DFT results

HISS gives HfTaNbC3 [P4mm] an electronic DOS in a window of about ±0.4 eV centered on the Fermi energy of 0.226 states/eV per atom.
r²SCAN predicts that the (11-20) surface of SrNi2Ge [R-3m] (4.1 Å film) has an average distance from each atom to its closest neighbor of 2.454 angstrom, a distance between the top and bottom atomic planes of the slab of 2.121 angstrom and a min. internuclear distance of 2.289 angstrom.
MS-PBEl predicts that a (001)-oriented Hf4AuS8 surface [F-43m] (10.4 Å thin film) (remark: doubtful: it includes the strain energy of another functional's geometry) has a γ_surf of 0.2 J m⁻².
r²SCAN gives AuCuSn [P4/nmm] (remark: doubtful) an electronic DOS in a window of about ±0.4 eV centered on the Fermi energy of 0.317 states/eV per atom.
HSE gives Fe(Cd) in rock-salt cadmium(II) sulfide (1 of 27 replaced) (remark: doubtful: a hybrid seldom loses a moment, so this one has probably kept a false state from its start) a calculated highest occupied to lowest unoccupied eigenvalue gap of 1.924 eV.
GGA-PBEsol predicts that a (001)-oriented film of Ta3Mo4 (parent-cubic {100} orientation, thickness of about 11 Å, with replacement of the outermost molybdenum by niobium) has an average distance from each atom to its closest neighbor of 2.764 angstrom, a vertical distance between the top and bottom atoms of 9.745 angstrom and a nearest-neighbour separation between a substitutional atom and the host film of 2.803 angstrom.
r²SCAN predicts that Nb(Ta) (4-fold site) in Ta3Si [P1] (1 of 24 replaced) has a substitutional energy of 0.0 eV.
DFT-LDA gives a neutral Sn vacancy (site 1 of 3) in CdSnO2 [P1] (24-atom cell) a M_tot per cell of 0.001 μ_B and a highest spin magnetic moment among all atomic sites of 0.000 μ_B.
PET-OMat-S (machine-learned potential) gives Zr4TiC4N [Imm2] a B_0 of 223 GPa.
HSE predicts that a (100)-oriented Th2Pd2In surface [P4/mbm] (11.7 Å thin film) (remark: doubtful: it includes the strain energy of another functional's geometry) has a γ_surf of 1.6 J m⁻².
GGA-PBEsol predicts that Se(I) in a sheet of RhClI2 (1 of 16 replaced) has an EA of 5.1 eV.
AM05 gives Cu2HgSiSe2Te2 [Fmm2] an E_form of -0.1 eV/atom.
HSE gives In(Ag) in AgCuAu2Sn2 [C2/m] (1 of 6 replaced) an electronic DOS in a window of about ±0.4 eV centered on the Fermi energy of 0.279 states/eV per atom.
GGA-PBEsol gives a (110)-oriented Ni4CuAl5 surface [P4/mmm] (8.2 Å thin film) (remark: doubtful) an electronic DOS in a window of about ±0.2 eV centered on the Fermi energy of 0.448 states/eV per atom.
GGA-PBEsol predicts that Ge substituting for Sn (site 2 of 3) in MgLa2Sn8 [Cmmm] (1 in 24) has a substitutional energy of 0.3 eV.
r2SCAN+D3(BJ) predicts that InAl2B2As5 [R3m] has a calculated highest occupied to lowest unoccupied eigenvalue gap of 0.000 eV.